{"compound": "FeCu2Al4", "space_group": "Fmmm, #69", "method": "PBEsol+DMFT", "largest paramagnetic-state d-shell local moment at long times [μ_B]": 0.466, "maximum equal-time d-shell moment [μ_B]": 1.652, "quasiparticle mass renormalization": 1.379}
{"compound": "Pd2AgCu3", "system": "(101) film, about 8 Å thick ({310} on the underlying cubic axes)", "method": "HSE06", "calculated electronic band gap [eV]": 0.00}
{"compound": "CaAu8Al4", "space_group": "C2/m", "method": "HSEsol", "D(E) averaged from about 0.4 eV below to about 0.4 eV above EF [states/eV per atom]": 0.263}
{"compound": "LuScCF2", "space_group": "C2/m", "method": "PET-MAD-S 1.6+D3(BJ) (machine-learned potential)", "polycrystalline transverse sound velocity [km/s]": 3.041, "θD from elastic constants [K]": 428.8}
{"compound": "Co3AgCu2 (11-20) surface", "space_group": "P3m1, #156", "system": "thickness t = 5.1 Å", "method": "HSE06", "magnetic moment [μ_B/atom]": 1.01}
{"compound": "TaMoCo5Pt", "space_group": "Amm2, #38", "system": "Nb replacing Ta (Nb_Ta), substitution level 1/4", "method": "PBEsol", "D(E) averaged from about 0.4 eV below to about 0.4 eV above EF [states/eV per atom]": 0.872, "spin polarization P close to the Fermi level [%]": -6.90, "total magnetization of the cell [μ_B]": 7.007, "highest spin magnetic moment among all atomic sites [μ_B]": 0.497}
{"compound": "AgAu3Sb4Te4", "space_group": "Cm", "method": "PBEsol", "volumetric mass density [g/cc]": 8.989, "⟨dNN⟩ [Å]": 2.768, "a-axis lattice constant [Å]": 20.80, "lattice constant b [Å]": 4.313, "c [Å]": 7.473, "cell angle beta (conventional cell) [deg]": 110.8}
{"compound": "Ni5ZnP", "space_group": "P4/mmm", "system": "C substituting for P, 1 in 4", "method": "r²SCAN", "a-axis lattice constant [Å]": 3.522, "c [Å]": 6.182, "mean distance between the dopant and its 8 nearest neighbours [Å]": 2.082, "relative change in mean atomic volume [%]": -2.520}
{"compound": "RbCrVCl6 (11-20) surface", "space_group": "P312, #149", "system": "thickness t = 12.4 Å", "method": "LDA", "VBM depth below vacuum [eV]": 4.91}
{"compound": "Zr3Mn3Ge2Si", "space_group": "P-62m, #189", "method": "r²SCAN", "remark": "doubtful", "elastic stiffness c44 [GPa]": 106.4, "Poisson's ratio (Hill)": 0.222, "polycrystalline longitudinal sound velocity [km/s]": 5.907, "polycrystalline transverse sound velocity [km/s]": 3.530, "θD from elastic constants [K]": 454.5}
{"compound": "SnAt2", "space_group": "P63mc, #186", "system": "freestanding sheet, N = 2 layers", "method": "HSE06", "calculated electronic band gap [eV]": 1.94}
{"compound": "FeCo4Ge", "system": "(100) film, about 15 Å thick (on the ordered crystal's own axes), with Ir for the outermost Co", "method": "HISS", "calculated electronic band gap [eV]": 0.00}
{"compound": "AlZn15S10Te6", "space_group": "P1, #1", "method": "AM05", "remark": "doubtful", "highest spin magnetic moment among all atomic sites [μ_B]": 0.018}
{"compound": "Sb2OS2", "space_group": "Cmc21", "system": "(100) surface, 7.7 Å film", "method": "HISS+SOC", "remark": "doubtful: the cells may differ in a second way, such as a distortion that only some of them made, so their differences needn't come from the stated change", "calculated minimum direct band gap [eV]": 2.470}
{"compound": "Mg2PtSn", "space_group": "P63/mmc, #194", "method": "PET-OMat-S (machine-learned potential)", "elastic stiffness c44 [GPa]": 32.60, "Poisson's ratio (Hill)": 0.325, "polycrystalline longitudinal sound velocity [km/s]": 4.173, "polycrystalline transverse sound velocity [km/s]": 2.125, "θD from elastic constants [K]": 261.6}
{"compound": "Nb2TiMoC4 (100) surface", "space_group": "I-4m2, #119", "system": "thickness t = 8.8 Å", "method": "HISS", "remark": "doubtful: it includes the strain energy of another functional's geometry", "surface energy γ [J/m2]": 1.59}
{"compound": "Sb4Te3 (11-20) surface", "space_group": "R-3m, #166", "system": "thickness t = 8.6 Å", "method": "HSE06", "VBM depth below vacuum [eV]": 4.65}
{"compound": "silver indium ditelluride (AgInTe2)", "space_group": "Pna21, #33", "system": "Pb replacing In (Pb_In), substitution level 1/8", "method": "LDA", "remark": "doubtful: the moment doesn't fit the electron count, so bands are partly filled on this k-mesh", "total magnetization of the cell [μ_B]": 0.560, "highest spin magnetic moment among all atomic sites [μ_B]": 0.117}
{"compound": "CrWN2", "space_group": "Cm, #8", "method": "GAM", "D(E) averaged from about 0.4 eV below to about 0.4 eV above EF [states/eV per atom]": 0.400, "highest spin magnetic moment among all atomic sites [μ_B]": 3.009}
{"compound": "Mg3Zn3Se4Te2", "space_group": "P3m1, #156", "system": "Bi replacing Te (Bi_Te) (site 1 of 2), substitution level 1/6", "method": "r²SCAN", "remark": "doubtful: the moment doesn't fit the electron count, so bands are partly filled on this k-mesh", "total magnetization of the cell [μ_B]": 0.556, "highest spin magnetic moment among all atomic sites [μ_B]": 0.120}
{"compound": "CaScAu4Al2", "space_group": "R-3m, #166", "system": "neutral Au vacancy (V_Au) (10-fold site), 32 atoms per supercell, pure elements as reference", "method": "HSE06", "remark": "doubtful: it includes the strain energy of another functional's geometry", "E_form [eV]": 0.75}
{"compound": "Al3As2Sb (10-10) surface", "space_group": "P63mc, #186", "system": "thickness t = 3.6 Å", "method": "r2SCAN+rVV10", "calculated electronic band gap [eV]": 2.14}
{"compound": "AlInGa2As4", "space_group": "P-42m, #111", "method": "PET-MAD-S 1.6 (machine-learned potential)", "max. Γ phonon freq. (computed cell) [1/cm]": 342.5, "mixing energy relative to AlGa3As4 and AlIn3As4 in the P-43m structure [meV atom⁻¹]": 13.77}
{"compound": "NiCu", "system": "(001) thin film, approximately 8 Å in thickness, {10-11}-oriented in the parent hexagonal frame, silver in place of the outermost copper", "method": "PBEsol", "vacuum work function [eV]": 4.27}